BCRu₄Sc₂Si₂ [Amm2, no. 38] by LDA → ΔH_f -0.59 eV per atom
Se₂W [P4₂/mnm, no. 136] by r²SCAN → ΔH_f -0.12 eV per atom [lab value: Se2W (P63/mmc): formation enthalpy -190.2 kJ/mol (298.15 K, third-law evaluation of vapour pressures at 1173-1423 K, uncertainty 10 kJ/mol, Knudsen effusion)]
CsIK₂O [P4/mmm, no. 123] by r²SCAN → ΔH_f -1.44 eV per atom
AlCsH₄ [F4̄3m, no. 216] by GGA-PBEsol → ΔH_f -0.20 eV per atom [lab value: AlCsH4 (phase not stated): formation enthalpy -0.285 eV/atom (298 K)]
Rb3SbSe4 [I-43m] by GGA-PBEsol → ΔH_f -0.82 eV per atom
Cs₂PbSSe₃Zn₂ [Cm, no. 8] by PET-OMat-S (machine-learned potential) → ΔH_f -0.88 eV per atom
Ir₂Pt₃RhTi₂ [Fmmm, no. 69] by BLYP (remark: doubtful: it includes the strain energy of another functional's geometry) → ΔH_f -0.71 eV per atom
In₂MnSc₃ [P4/mmm, no. 123] by MACE-MPA-0 (machine-learned potential) → ΔH_f -0.32 eV per atom
Mg2Pb2S3Se [R3m] by r²SCAN → ΔH_f -1.00 eV per atom
HfTi₂Zn [I4/mmm, no. 139] by r²SCAN → ΔH_f -0.07 eV per atom
Al₆CuRu [Fm3̄m, no. 225] by HSE → ΔH_f -0.22 eV per atom
TiMo3S5Te3 [P3m1] by rVV10 → ΔH_f -0.71 eV per atom